LDA gives Bi at the Si position in wurtzite-stannite Cu₂MnSiSe₄ (1 in 4) a net μ_spin per cell of 19 μB and a largest local magnetic moment (spin contribution) of 4.300 μB.